First-principles data

ordered ScGa$_{0.5}$Al$_{1.5}$ in #166 was studied in MACE-MPA-0 (machine-learned potential) (remark: without LO-TO splitting), where its top optical phonon equals 401 cm⁻¹.
Within PBEsol, CaSO$_4$ in #31 is found to have a lowest optical phonon at the zone centre (negative if imaginary) of 87.65 cm⁻¹.
Within r²SCAN, Y$_2$Cu$_2$Te in #187 is found to have a bulk modulus of 75 GPa.
Ba2MgS2Cl2 in I4/mmm was studied in PBEsol (remark: doubtful: two programs disagree under PBEsol), where its birefringence (extraordinary less ordinary index) equals -0.066.
SnNb$_2$GaSb$_2$ in #115 was studied in PET-OMat-S (machine-learned potential), where its lowest optical phonon at the zone centre (negative if imaginary) equals 81.95 cm⁻¹.
Within HSEsol, Y2Rh3Zn in R-3m is found to have a computed band gap of 0.00 eV.
Sc$_4$S$_4$TeSe in #44 was studied in LDA (remark: doubtful), where its mean electron mass equals 3.28 electron masses.
Within MACE-MPA-0 (machine-learned potential), ScTiFe$_2$Re$_2$ in #44 is found to have a volume of 15.4 Å³ per atom.
RbNaZnS$_2$ in #15 (+1.8% shear deformation between [010] and [100]) was studied in r2SCAN+D3(BJ), where its computed band gap equals 3.01 eV.
Within r²SCAN, Sc4AlIn3O12 in P-1 is found to have a mean electron mass of 0.49 electron masses.
Within PBEsol+D3(BJ), ordered AlP$_{0.75}$As$_{0.25}$ in #156 is found to have a transverse speed of sound in a polycrystal of 3.881 km/s and an elastic Debye temperature of 471.0 K.
Within LDA, Nb$_3$IrPt$_2$ in #123 is found to have a density of states within about 0.2 eV of the Fermi level of 0.650 states/eV per atom.